At the r²SCAN level, LiZr36 (space group P-3m1) (no spin) shows a volume of 23.3 Å³ per atom. At the r²SCAN level, the B2 FeCo(2 1 0) surface (space group Pm-3m) shows a work function of 4.34 eV. According to GGA-PBEsol, interstitial He in W2C (space group Pbcn) has a binding energy of one added He atom of -4.62 eV, a volume that one added He atom takes up of 4.8 Å³ and a change of the cell's net moment with one He atom added of 0.00 μB. According to r²SCAN, the tetragonal HfNi<sub>4</sub>P<sub>2</sub>(2 0 1) surface (space group P4<sub>2</sub>/mnm) (treated as non-magnetic) has a surface energy of 1.97 J/m². According to HSE, triclinic Bi<sub>3</sub>Cu<sub>4</sub>ScW<sub>8</sub>O<sub>32</sub> (space group P-1) has a formation energy of -1.85 eV per atom. When CaAlSiN3 (Cmc21) is measured, the optical gap is 5.3 eV (powder, absorption edge, approximate, diffuse reflection). At the DD-RSH-CAM level, monoclinic CaAlSiN<sub>3</sub> (space group P2<sub>1</sub>) shows a theoretical band gap by DD-RSH-CAM of 5.77 eV. According to r²SCAN, Ti4ZnGe7 (space group I-4m2) has a volume of 15.9 Å³ per atom. At the r2SCAN+rVV10 level, hexagonal Co<sub>2</sub>Ta<sub>9</sub>S<sub>6</sub> (space group P-62m) shows an elongation of the equilibrium shape of 1.46, a flatness of the equilibrium shape of 1, a share of the equilibrium shape on its main form of face of 60 %, a mean surface energy of the equilibrium shape of 1.63 J/m², a formation energy of a 5 nm particle of -0.598 eV per atom and a sphericity of the equilibrium shape of 0.92. According to r²SCAN, cubic NiAs<sub>2</sub> has a shear modulus of 75 GPa and a Young's modulus of 187 GPa. At the r²SCAN level, tetragonal Fe<sub>4</sub>CoAl<sub>5</sub> (space group P4/mmm) shows a mean energy of a set of vacancies of 1.78 eV. According to r2SCAN+rVV10, rhombohedral ScNbNi<sub>2</sub>Sn<sub>2</sub> (space group R3m) has a formation energy of -0.59 eV per atom. At the r²SCAN level, the trigonal Mn<sub>2</sub>Pd<sub>7</sub>Sn<sub>3</sub>(01-12) surface (space group P-3m1) shows a work function of 4.23 eV.